Simulation summary

r2SCAN+rVV10 run on a-HfO2 (6.7 OH/nm²), B2H6 adsorbed, 1.19 nm² cell (remark: one patch of a glass that a learned potential made) finished: shortest distance from the molecule's H to the surface's Hf = 2.84 Å, net Bader charge of the adsorbed molecule = -0.01 e